DFT results

r²SCAN predicts that YUC2 in R-3m has an Y-4d N(EF) per eV per Y atom of 0.17, a U-6d N(EF) per eV per U atom of 0.066, a U-5f N(EF) per eV per U atom of 1.06 and a C-2p N(EF) per eV per C atom of 0.059.